Computed values

- Pca2₁ HfO₂ with Ce on 12.5% of cation sites, the dopants filling neighbouring cation planes one after another along a, σ = 0, Hf₂₈Ce₄O₆₄ supercell: DFT-LDA (remark: not checked against measurements) one third of the trace of the optical dielectric tensor 5.53
- P21/c monoclinic phase of HfO₂ with Fe dopants at 6.25% of cation sites and charge-neutralizing O vacancies at 1.56% of sites, 0 GPa, Hf₃₀Fe₂O₆₃ quasirandom supercell, single configuration: DFT-LDA (remark: not checked against measurements) one third of the trace of the optical dielectric tensor 5.16